Simulation summary

According to LDA+U, orthorhombic BeZn3TeS3 in Imm2 (Cm-type order, 42% pairs of dissimilar atoms) has a calculated bandgap of 1.3 eV.
According to SevenNet-0 (machine-learned potential), trigonal Li14MnCuO9 in P3 has a mean atomic volume of 10 Å^3/atom.
According to r²SCAN, rhombohedral CoSc2O in R-3m has a density of states within about 0.2 eV of the Fermi energy of 0.704 states/eV per atom and a mean magnitude of the group velocity on the Fermi surface of 2.940 10⁵ m/s.
At the r²SCAN level, orthorhombic NbW5Mo in Fmm2 (+2% biaxial strain in (010), no Poisson relaxation) shows a mean NN distance of 2.772 angstrom, a shortest W–X distance (X in the first shell) of 2.772 angstrom and a distance from tungsten to the furthest atom in its first coordination sphere of 3.282 angstrom.
According to LDA, trigonal Sr2In6Ga in P-3m1 has a mean atomic volume of 26 Å^3/atom.
At the GGA-PBEsol level, orthorhombic V4Ru8Ga3Si in Pmmm shows a mean atomic volume of 13 Å^3/atom.
At the rev-vdW-DF2 level, trigonal Ta2SiSeTe in P3m1 (+2% axial strain in the [1-100] direction) shows a density of states within about 0.2 eV of the Fermi energy of 0.280 states/eV per atom, a strain energy of 3.260 meV atom⁻¹ and a uniaxial stress (+ tensile, − compressive) of 2.436 GPa.
According to HSE, rhombohedral MgZn4SSe4 in R3m ((10-10) in-plane biaxial strain of +0.75%) has a calculated minimum direct band gap of 2.512 eV.
According to GFN1-xTB (tight binding), Ge-III ((100) in-plane biaxial strain of +1.5%) has a strain energy of 3.664 meV atom⁻¹ and an average in-plane stress (σ_xx + σ_yy)/2 (tensile > 0) of 1.699 GPa.
At the PET-OMat-S (machine-learned potential) level, rhombohedral Y4CuZnGa2 in R-3m shows a stiffness matrix element C44 of 30.52 GPa, a ν_H of 0.271, a longitudinal wave velocity of the polycrystalline aggregate of 4.361 km/s, a transverse sound velocity v_t of the polycrystalline aggregate of 2.443 km/s and an elastic Debye temperature θ_D of 286.9 K.
According to LDA, hexagonal UPdSb in P63/mmc (remark: doubtful: this method may have relaxed the cell to another structure than the given one) has a mean atomic volume of 19 Å^3/atom.
At the HSE level, rhombohedral LiErS2 in R-3m shows a maximum local spin moment of 2.965 Bohr magnetons.
According to r2SCANh, wolframite-type GaTaO4 in P2/c (+1% biaxial strain in the (001) plane) has a calculated minimum direct band gap of 5.172 eV.
According to SevenNet-0 (machine-learned potential), orthorhombic Ta2RuPt in Cmmm has a G_H of 30.37 GPa, a Young's modulus (Voigt–Reuss–Hill average) of 85.92 GPa, a max. Γ phonon freq. (computed cell) of 141.5 cm-1, a ν_H of 0.415, a longitudinal wave velocity of the polycrystalline aggregate of 3.531 km/s and a transverse sound velocity v_t of the polycrystalline aggregate of 1.349 km/s.
According to rVV10, monoclinic Cu2SiSe3 in Cc (remark: doubtful: it includes the strain energy of another functional's geometry) has an E_f of -0.2 eV per atom.
At the HSE level, trigonal Ta3V2Mo4 in P-3m1 shows a mean atomic volume of 16 Å^3/atom.